{"formula": "SiCl3 adsorbed on Si-terminated Mo3Si(110) precovered with 5.9 Si per nm²", "case": "1.35 nm² cell", "xc": "rev-vdW-DF2", "remark": "this method missed its lab check on clean surfaces", "formation energy w.r.t. HCl(g) + SiH₄(g) + H₂(g) [eV]": -2.99, "ΔE_ads relative to the clean surface (positive = weaker adsorption) [eV]": 0.74}
{"formula": "O interstitial near the amorphous HfO₂/amorphous Al₂O₃ interface", "case": "0.9 Å into the amorphous HfO2 from interface 1, bonded to 1 Hf + 1 O at charge +2, bonded to 2 Al + 1 Hf at charge -2, Fermi level at the VBM of amorphous HfO2, against O2 molecules", "xc": "r2SCAN meta-GGA", "remark": "one site in one model; includes a wider rearrangement of the stack; not checked against measurements", "defect formation energy E_f for q = +2 [eV]": -0.23}
{"formula": "interstitial H near the HfO₂/Si(001) interface", "case": "0.2 Å into the Si from interface 1, the upper (001) face of Si against HfO2, bonded to 1 O at charge +1, bonded to 2 Hf at charge -1, Fermi level at the VBM of Si, against H2 molecules", "xc": "r2SCAN meta-GGA", "remark": "one site in one model; its depth differs with its charge; not checked against measurements", "defect formation energy E_f for q = +1 [eV]": -0.81, "defect formation energy E_f for q = -1 [eV]": 1.38}
{"formula": "interstitial H near the interface of HfSiO4 on Si(001)", "case": "0.2 Å into the amorphous HfSiO4 from interface 2, the lower (001) face of Si against HfSiO4, bonded to 1 O at charge +1, bonded to 1 Si at charge -1, Fermi level at the VBM of Si, against H2 molecules", "xc": "HISS", "remark": "one site in one model; its depth differs with its charge; not checked against measurements", "defect formation energy E_f for q = +1 [eV]": -0.19}
{"formula": "a Si vacancy near the interface of Al2O3 on Si(001)", "case": "3.0 Å into the Si from interface 2, the lower (001) face of Si against Al2O3, at a site bonded to 4 Si, Fermi level at the VBM of Si, against Si", "xc": "HSE06 hybrid DFT", "remark": "one site in one model; includes a wider rearrangement of the stack; not checked against measurements", "defect formation energy E_f for q = -2 [eV]": 5.79}
{"formula": "CHC adsorbed on Ru/Si-terminated CsCl-type RuSi(110) precovered with 9.3 SiCl per nm²", "case": "in-plane cell area 0.97 nm²", "xc": "optB88-vdW//rev-vdW-DF2", "remark": "the same calculation in rev-vdW-DF2 missed its lab check on clean surfaces; the surface itself rearranges; the layer rearranges into a lower form than its reference", "formation energy relative to CH₄(g) and H₂(g) [eV]": 4.66, "ΔE_ads relative to the clean surface (positive = weaker adsorption) [eV]": 1.36}
{"formula": "SiH₂Cl on Si-terminated CoSi₂(111) with 0.7 iPr-DAD nm⁻² preadsorbed", "case": "1.49 nm² cell, iPr-dad: 1,4-diisopropyl-1,4-diazabutadiene", "xc": "rev-vdW-DF2", "remark": "this method missed its lab check on clean surfaces", "formation energy w.r.t. SiH₄(g) + HCl(g) + H₂(g) [eV]": -1.91}
{"formula": "SiI3 adsorbed on Ni/Si-terminated NiSi(010) (axes b < a < c)", "xc": "RPBE//rev-vdW-DF2", "remark": "the same calculation in rev-vdW-DF2 missed its lab check; an adsorbate has partly split; some starts fell apart, so it may be short-lived", "formation energy w.r.t. HI(g) + SiH₄(g) + H₂(g) [eV]": -2.22}
{"formula": "interstitial H near the HfO₂–InAs(001) interface (In-terminated InAs)", "case": "2.1 Å into the InAs from interface 1, the upper cation-terminated (001) face of InAs against HfO2, bonded to 1 As at charge +1, bonded to 1 In at charge -1, Fermi level at the VBM of InAs, against H2 molecules", "xc": "HISS", "remark": "one site in one model; not checked against measurements", "defect formation energy E_f for q = +1 [eV]": -0.22, "defect formation energy E_f for q = 0 [eV]": 1.12, "defect formation energy E_f for q = -1 [eV]": 2.20}
{"formula": "Hf(NH2)Cp adsorbed on Hf/N-terminated HfN(100)", "xc": "r²SCAN+rVV10//rev-vdW-DF2", "remark": "the same calculation in rev-vdW-DF2 missed its lab check", "ΔE_form (ref. Hf(s), CH₄(g), NH₃(g), H₂(g)) [eV]": 3.16}
{"formula": "C_i near the nitrided SiO₂/4H-SiC(11-20) interface", "case": "0.9 Å into the 4H-SiC from interface 2, bonded to 1 O at charge +2, bonded to 1 N + 3 Si at charge -2, Fermi level at the VBM of 4H-SiC, against graphite", "xc": "HISS", "remark": "one site in one model; includes a wider rearrangement of the stack; not checked against measurements", "defect formation energy E_f for q = -2 [eV]": 11.93}
{"formula": "H interstitial near the amorphous HfO₂/amorphous In₂O₃ interface", "case": "on the a-In₂O₃ side, 0.6 Å from interface 1, bonds: 1 O at charge +1, 2 Hf and 1 In at charge -1, Fermi level at the valence band maximum of a-In₂O₃, chemical potential from H₂ molecules", "xc": "HSE06 hybrid DFT", "remark": "one site in one model; not checked against measurements", "defect formation energy E_f for q = 0 [eV]": 2.44, "defect formation energy E_f for q = -1 [eV]": 3.50}
{"formula": "interstitial H near the interface of amorphous Al2O3 on SnO(001)", "case": "0.0 Å into the SnO from interface 1, bonded to 1 O at charge +1, bonded to 1 Sn at charge -1, Fermi level at the VBM of SnO, against H2 molecules", "xc": "HSE06+D3(BJ)", "remark": "one site in one model; not checked against measurements", "defect formation energy E_f for q = -1 [eV]": 1.15}
{"formula": "interstitial F in amorphous Ga2O3", "case": "at a site where it rests at charge -1 as a fluoride ion, with F bonded to Ga at 1.89 Å, Ga at 1.97 Å, Fermi level at the conduction band minimum, against ½F2", "xc": "DD-PBE0", "remark": "a learned potential made the glass; not checked against measurements; one site in one model", "E^f (q = -1) [eV]": -4.64}
{"formula": "atomic Si adsorbed on Si-terminated MnP-type RhSi(011) (axes b < a < c) precovered with 13.9 F per nm²", "case": "in-plane cell area 1.58 nm²", "xc": "RPBE//rev-vdW-DF2", "remark": "the same calculation in rev-vdW-DF2 missed its lab check on clean surfaces; the surface itself rearranges; the layer rearranges into a lower form than its reference; the layer has a lower arrangement that the search missed; the search may have missed a lower arrangement of the layer; may include a further rebuilding of the surface; the layer is metastable", "formation energy relative to SiH₄(g) and H₂(g) [eV]": 0.01, "ΔE_ads relative to the clean surface (positive = weaker adsorption) [eV]": 0.37}
{"formula": "interstitial oxygen in amorphous gallium zinc oxide (Ga:Zn = 1:1)", "case": "site mean, EF set to the CBM, μ = ½E(O₂)", "xc": "r2SCAN meta-GGA", "remark": "a learned potential made the glass; not checked against measurements, and a related check on crystals missed", "E^f (q = 0) [eV]": 0.83, "E^f (q = -2) [eV]": -1.58}
{"formula": "C2 adsorbed on the Si-terminated NbSi₂(10-12) surface precovered with 11.7 Si atoms/nm²", "case": "in-plane cell area 1.53 nm²", "xc": "optB88-vdW//rev-vdW-DF2", "remark": "the same calculation in rev-vdW-DF2 missed its lab check on clean surfaces; the surface itself rearranges; the layer rearranges into a lower form than its reference", "formation energy relative to CH₄(g) and H₂(g) [eV]": 3.92, "ΔE_ads relative to the clean surface (positive = weaker adsorption) [eV]": 0.66}
{"formula": "CH adsorbed on Si-terminated TaSi2(10-12) precovered with 15.7 Si per nm²", "case": "1.53 nm² cell", "xc": "RPBE//rev-vdW-DF2", "remark": "the same calculation in rev-vdW-DF2 missed its lab check on clean surfaces; the surface itself rearranges; the layer rearranges into a higher form than its reference, and a lower one may exist; an adsorbed state may be short-lived; the layer has a lower arrangement that the search missed; the layer is metastable", "formation energy relative to CH₄(g) and H₂(g) [eV]": 1.02, "ΔE_ads relative to the clean surface (positive = weaker adsorption) [eV]": -0.09}
{"formula": "near-interface Ga vacancy, SiO₂ on the polar faces of Al₀.₂₅Ga₀.₇₅N", "case": "5.8 Å into the Al0.25Ga0.75N from interface 1, the metal face, (0001), of Al0.25Ga0.75N against SiO2, at a site bonded to 4 N, Fermi level at the VBM of Al0.25Ga0.75N, against α-Ga", "xc": "HISS", "remark": "one site in one model; a hybrid's energy for a metal is a doubtful reference; not checked against measurements", "defect formation energy E_f for q = -1 [eV]": 9.10}
{"formula": "PtCp adsorbed on Pt(111)", "xc": "RPBE//rev-vdW-DF2", "remark": "the same calculation in rev-vdW-DF2 missed its lab check", "formation energy w.r.t. Pt(s) + CH₄(g) + H₂(g) [eV]": 6.15}
{"formula": "adsorbed H atom on CO-precovered Ir(211), CO precoverage 9.1 × 10¹⁴ cm⁻²", "case": "in-plane cell area 1.09 nm²", "xc": "r²SCAN+rVV10//rev-vdW-DF2", "remark": "the same calculation in rev-vdW-DF2 missed its lab check on clean surfaces", "E_form (ref. H₂(g)) [eV]": -0.60, "ΔE_ads relative to the clean surface (positive = weaker adsorption) [eV]": 0.32}
{"formula": "interstitial B near the interface of amorphous SiO2 on amorphous InGaZnO4", "case": "0.6 Å into the amorphous SiO2 from interface 2, bonded to 3 O at charge +3, bonded to 3 O at charge +1, Fermi level at the VBM of amorphous InGaZnO4, against α-rhombohedral B", "xc": "HSE06 hybrid DFT", "remark": "one site in one model; not converged with the cell's size; not checked against measurements", "defect formation energy E_f for q = +2 [eV]": -4.61, "defect formation energy E_f for q = +1 [eV]": -2.99}
{"formula": "O vacancy near the interface between amorphous Al₂O₃ and monolayer MoS₂, Al₂O₃ on top", "case": "1.5 Å inside amorphous Al₂O₃ from interface 1, site coordinated by 3 Al, Fermi level at the valence band maximum of single-layer MoS₂, relative to O₂ molecules", "xc": "HISS", "remark": "one site in one model; includes a wider rearrangement of the stack; not converged with the cell's size; a lower structure may be missing; not checked against measurements", "defect formation energy E_f for q = +2 [eV]": 0.29}
{"formula": "Ru(CH3NC(CH3)NCH2)(Me-amd)(CO)2 adsorbed on Ru(0001) precovered with 12.6 Si per nm²", "case": "1.59 nm² cell, Me-amd: N,N'-dimethylacetamidinate", "xc": "optB88-vdW//rev-vdW-DF2", "remark": "the same calculation in rev-vdW-DF2 missed its lab check on clean surfaces; the surface itself rearranges; the layer rearranges into a higher form than its reference, and a lower one may exist; an adsorbed state may be short-lived; the layer has a lower arrangement that the search missed; the search may have missed a lower arrangement of the layer", "reaction energy of formation from solid ruthenium and the gases CH₄, NH₃, H₂O and H₂ [eV]": 9.98}